Computed values

Formula  Space group  Functional  K0 [GPa]
GeNb₉O₉Cl₂₀F  P1  r²SCAN+D4  22